Y2V2Si3O12 [I-42d] by r²SCAN+U+rVV10 => formation enthalpy -3.21 eV/atom
Ca2PdAu [Fm-3m], (110) surface by the study of adsorption in BEEF-vdW (on RPBE's structures) => BEEF-vdW ensemble uncertainty in the H adsorption energy 0.07 eV, BEEF-vdW ensemble standard deviation of the CO adsorption energy 0.13 eV, BEEF-vdW ensemble spread of the difference between the H* and CO* binding energies 0.09 eV
IrS6Y3 [Ia-3] by HSE06 => calculated band gap 1.63 eV
CsZr2(AsO4)3 [P213] by HSE06 => calculated band gap 6.45 eV
AsHf2N2 [C2/m] by HSEsol => net magnetic moment μ 0.00 μB/atom
BaCaCs4H8 [P4/nmm] by DD-r²SCANH with spin-orbit coupling => calculated band gap 3.25 eV
RuSeTe [P213], temperature: 300, carriers: electrons, doping: 19 by r2SCAN => electron mobility μ_e at 300 K along the second-highest-mobility axis (AMSET) 458 cm²/(V s), Fröhlich scattering fraction for electrons in the impurity-free crystal at 300 K 100 %, polar optical phonon scattering rate of electrons in the pure crystal at 300 K 11.3 per ps, electron mobility at n = 10¹⁹ cm⁻³ and 300 K (AMSET) 368 cm²/(V s), AMSET n-type conductivity at 300 K for n = 10¹⁹ cm⁻³ 589 S/cm, AMSET-calculated best-axis power factor (PF) at 300 K, maximized over electron concentration 21.3 μW/(cm K²)
RhGeP [Pmn21] by r2SCAN => bulk modulus B_0 158 GPa
Zr2Fe2GeSi [Pmc21], (021) surface by r2SCAN => surface formation energy 2.24 J/m2
FeScSi7Y23 [P1] by r2SCAN => net magnetic moment μ 0.25 μB/atom
NiO3V [P-1] by r2SCAN => formation enthalpy -2.06 eV/atom
Cu3K3P2 [R-3m] by DD-r²SCANH with spin-orbit coupling => calculated band gap 2.26 eV